compound  system  method  remark  result
1T-PtS₂ monolayer, free-standing, with one top-side S point vacancy and one Zr atom  at the saddle point for penetration through the sheet  r²SCAN+rVV10  -  height above the sheet's mid-plane -2.19 Å; Bader charge of Zr 1.70 e; Hirshfeld moment of Zr 0.70 μB; net spin moment 4 μB; shortest Zr-S distance 2.34 Å; shortest Zr-Pt distance 2.92 Å
one Ca atom on free-standing monolayer InSe with one Se vacancy in the upper face  where it lands from below  r²SCAN+rVV10  this method missed its lab check  height above the sheet's mid-plane -4.17 Å
Pb single atom on defective free-standing 1H-MoSe₂ monolayer with a four-atom vacancy (1 Mo + 3 neighbouring Se) cut from the upper side  in its adsorbed configuration, reached from the upper face  r²SCAN+rVV10  this method missed its lab check  height above the sheet's mid-plane 2.20 Å
one S atom on free-standing monolayer h-BN with a Stone-Wales defect  the relaxed defect's two sides differ, and one is called the upper, where it lands from above  r²SCAN+rVV10  bonds of the sheet break open; the atom heals the defect  height above the sheet's mid-plane 1.97 Å; Bader charge of S -1.22 e; magnetic moment in the PAW sphere of S 0.00 μB; shortest distance from the guest S to the sheet's B 1.83 Å; largest displacement of an atom of the sheet 1.74 Å; net spin moment 0.00 μB
one Cr atom on free-standing monolayer 1H-MoS2 with one S vacancy in the upper face, at 2% biaxial tension  where it lands from below  r²SCAN+rVV10  this method missed its lab check  height above the sheet's mid-plane -2.88 Å
isolated N atom on unsupported monolayer WS₂ (1H phase) with one upper-surface S vacancy  where it lands from below  r²SCAN+rVV10  -  height above the sheet's mid-plane -3.12 Å; Bader charge of N -0.94 e; magnetic moment in the PAW sphere of N 0.55 μB; shortest distance from the guest N to the sheet's S 1.54 Å; largest displacement of an atom of the sheet 0.08 Å; net spin moment 1 μB
single Ca atom on free-standing monolayer 1H-WSe₂ with one Se of the top layer substituted by O  at the saddle point for penetration through the sheet  r²SCAN+rVV10  -  height above the sheet's mid-plane -1.81 Å; Bader charge of Ca 1.38 e; Hirshfeld moment of Ca 0.12 μB; net spin moment 0.0 μB; shortest Ca-Se distance 2.52 Å; shortest Ca-W distance 2.89 Å
Cd single atom on defective free-standing 1H-WSe₂ monolayer with a four-atom vacancy (1 W + 3 neighbouring Se) cut from the upper side  in its adsorbed configuration, reached from the upper face  r²SCAN+rVV10  this method missed its lab check  height above the sheet's mid-plane 0.88 Å